At the phonons alone in r2SCAN, at 300 K level, SrMg4Zn (Cmcm) shows a mean free path of electrons at 300 K in r2SCAN of 16.8 nm.